DFT results

Calculations on tetragonal magnesium mercury zinc sulfide Mg2HgZnS4 in I-42m with r2SCAN yield a calculated density of 4.07 g/cm³, a decomposition energy ΔE_d (compound minus competing phases) of 29 meV per atom and an atomization energy per atom of 3.26 eV per atom.
Calculations on tetragonal lanthanum ruthenium silicide LaRuSi3 in I4mm with r2SCAN yield a calculated density of 5.94 g/cm³, a decomposition energy ΔE_d (compound minus competing phases) of 4 meV per atom, an atomization energy per atom of 5.58 eV per atom and a total density of states (TDOS) at E_F of 0.37 per eV per atom.